{"formula": "RuGa31Sb8As24", "sg": "Cm", "xc": "r2SCAN+rVV10", "volume [Å^3/atom]": 23.9}
{"formula": "BiGe3Te6", "sg": "P-1", "xc": "r2SCAN+rVV10", "volume [Å^3/atom]": 32.8}
{"formula": "Y2AsTe", "sg": "R-3m", "xc": "r2SCAN+rVV10", "volume [Å^3/atom]": 26.6}
{"formula": "VMo2O6", "sg": "P42/mnm", "xc": "r2SCAN+rVV10", "volume [Å^3/atom]": 10.6}